r2SCAN gives hexagonal CaPd3PtB in #191 a R(450 nm) of 50 %, a R(550 nm) of 53 %, a R(633 nm) of 54 % and a R(650 nm) of 54 %.
r2SCAN gives tetragonal SrMg2AuZn in #107 a R(450 nm) of 71 %, a R(550 nm) of 71 %, a R(633 nm) of 74 % and a R(650 nm) of 75 %.
r2SCAN gives Y5IrPd4 in P4/mmm a R(450 nm) of 34 %, a R(550 nm) of 47 %, a R(633 nm) of 58 % and a R(650 nm) of 59 %.
r2SCAN predicts that HfFe4In in F-43m has a R(450 nm) of 47 %, a R(550 nm) of 55 %, a R(633 nm) of 57 % and a R(650 nm) of 55 %.
r2SCAN gives Zr7Co2Pt2 in Imm2 a R(450 nm) of 53 %, a R(550 nm) of 55 %, a R(633 nm) of 58 % and a R(650 nm) of 59 %.
r2SCAN predicts that Ru2AuGa3 in P4/mmm has a R(450 nm) of 46 %, a R(550 nm) of 47 %, a R(633 nm) of 49 % and a R(650 nm) of 49 %.
r2SCAN gives orthorhombic Zr2Ni2In in #65 a R(450 nm) of 50 %, a R(550 nm) of 51 %, a R(633 nm) of 51 % and a R(650 nm) of 50 %.
r2SCAN predicts that orthorhombic Ca6Ag5In in #65 has a R(450 nm) of 42 %, a R(550 nm) of 60 %, a R(633 nm) of 66 % and a R(650 nm) of 68 %.
r2SCAN predicts that Pd6CuSe2 in Fmmm has a R(450 nm) of 52 %, a R(550 nm) of 57 %, a R(633 nm) of 59 % and a R(650 nm) of 60 %.
r2SCAN predicts that tetragonal ordered SrCu2Sn1.5Ge0.5 in #115 has a R(450 nm) of 40 %, a R(550 nm) of 50 %, a R(633 nm) of 64 % and a R(650 nm) of 65 %.
r2SCAN predicts that orthorhombic Mg3Ag2Ga2 in #71 has a R(450 nm) of 76 %, a R(550 nm) of 77 %, a R(633 nm) of 74 % and a R(650 nm) of 73 %.
r2SCAN predicts that hexagonal Co6IrPt in #187 has a R(450 nm) of 69 %, a R(550 nm) of 69 %, a R(633 nm) of 67 % and a R(650 nm) of 67 %.